Computed values

Compound  Space group  Functional  Volume [Å^3/atom]
Al8NiY2  No. 123  DFT-r2SCAN  17.9
Cd3NaO4  No. 221  DFT-r2SCAN  12.5